Calculations on CrTaN2 (P4/mmm) with GGA-PBEsol yield a density of states within about 0.2 eV of the Fermi energy of 0.429 states/eV per atom, an average Fermi velocity of 6.369 10⁵ m/s, a spin polarisation in the vicinity of the Fermi level of 0.98 % and a maximum spin magnetic moment on a single atom of 2.341 μ_B. Calculations on PtZnSi (P-62m) (at 3 GPa) with GGA-PBEsol yield a density of states within about 0.2 eV of the Fermi energy of 0.279 states/eV per atom. Calculations on CoNi6Pt (Fm-3m, cubic) with DFT-LDA yield a density of states within about 0.2 eV of the Fermi energy of 1.551 states/eV per atom, a spin polarisation in the vicinity of the Fermi level of -75.08 % and a maximum spin magnetic moment on a single atom of 1.818 μ_B. With rSCAN, we obtain for Mo2N3Ta (P-3m1, trigonal) (at 1.5 GPa) a density of states within about 0.2 eV of the Fermi energy of 0.540 states/eV per atom. Calculations on CrS4V (P-6m2, hexagonal) (biaxial ε_∥ = -1.5%, (0001) plane) with LDA (VWN) yield a density of states within about 0.2 eV of the Fermi energy of 0.483 states/eV per atom and a maximum spin magnetic moment on a single atom of 0.000 μ_B. Calculations on hexagonal FeTe (P63/mmc) (-0.5% uniaxial strain along [0001]) with DFT-LDA yield a density of states within about 0.2 eV of the Fermi energy of 0.988 states/eV per atom, an average Fermi velocity of 2.798 10⁵ m/s, a spin polarisation in the vicinity of the Fermi level of -37.51 % and a maximum spin magnetic moment on a single atom of 2.029 μ_B. In the lab, unstrained FeTe (P4/nmm) shows an ordered moment of 2 μB (for Fe, approximate value, slight excess Fe, neutron diffraction). Calculations on CoFe2MnNi4 (Pmmm, orthorhombic) with PW91 yield a density of states within about 0.2 eV of the Fermi energy of 0.806 states/eV per atom, a spin polarisation in the vicinity of the Fermi level of -41.10 % and a maximum spin magnetic moment on a single atom of 3.144 μ_B. With r²SCAN, we obtain for Mo3N4Zr (P-3m1, trigonal) a density of states within about 0.2 eV of the Fermi energy of 0.372 states/eV per atom.